DFT results

- cubic dirubidium hexafluoromanganate, +1.6% equibiaxial strain in (111), other strain components zero: optB88-vdW+U largest spin moment on one atom 2.906 μB